Simulation summary

Al2 La1 Ni4 (I4/mmm) by MACE-MPA-0 (machine-learned potential) → lowest optical phonon frequency at Γ (imaginary shown as negative) 79.45 cm^-1
Co6 Fe1 Ga3 (P21/m) by PBEsol → lowest optical phonon frequency at Γ (imaginary shown as negative) 100.6 cm^-1
V2MnPd9 (P4/mmm) by PBEsol → lowest optical phonon frequency at Γ (imaginary shown as negative) 82.54 cm^-1
Al1 N2 Sc1 (R-3m) by PBEsol → lowest optical phonon frequency at Γ (imaginary shown as negative) 216.9 cm^-1
Cd6 Zn1 (R-3) by SevenNet-l3i5 (machine-learned potential) → lowest optical phonon frequency at Γ (imaginary shown as negative) 31.45 cm^-1
Ba5N4 (Cmce) by SevenNet-0+D3(BJ) (machine-learned potential) (remark: doubtful: it relaxed to a cell whose proportions differ from the given one's by over 8%) → lowest optical phonon frequency at Γ (imaginary shown as negative) -46.86 cm^-1
Al1 As3 Ga2 (I-4m2) by PET-OMat-S (machine-learned potential) → lowest optical phonon frequency at Γ (imaginary shown as negative) 73.09 cm^-1
W6PtCu (P4/mmm) by MACE-MPA-0 (machine-learned potential) → lowest optical phonon frequency at Γ (imaginary shown as negative) 61.42 cm^-1